r2SCAN + SOC run on Mn₂Se₃S [#164] finished: local orbital moment on Se for spin quantisation along the c axis = 0.015 μ_B, selenium orbital moment m_orb for S ∥ a = 0.015 μ_B
r2SCAN + SOC run on Mn₃ZnN antiperovskite finished: m_orb(Mn) for M ∥ [1 1̄ 1̄] = 0.010 μ_B, m_orb(Zn) for M ∥ [1 1̄ 1̄] = -0.003 μ_B, m_orb(N) for M ∥ [1 1̄ 1̄] = -0.003 μ_B, m_orb(Mn) for M ∥ [110] = 0.008 μ_B, m_orb(Zn) for M ∥ [110] = -0.001 μ_B, m_orb(N) for M ∥ [110] = -0.003 μ_B
r2SCAN + SOC run on ScCoSn [#189] finished: orbital magnetic moment of scandium with spins along the b axis = -0.006 μ_B
r2SCAN + SOC run on V₄FeRh₄ [#139] finished: local orbital moment on Fe for spin quantisation along the c axis = 0.051 μ_B, iron orbital moment m_orb for S ∥ a = 0.060 μ_B